First-principles data

Q: What does revPBE give for KCaHfNbO6 (space group F-43m, cubic)?
A: The theoretical smallest direct gap is 2.568 eV.

Task: estimate the PET-OMat-S (machine-learned potential) result for WSnSe4 (space group Pmn21, orthorhombic) (remark: doubtful: it includes the strain energy of another functional's geometry).
Answer: energy of formation -0.26 eV per atom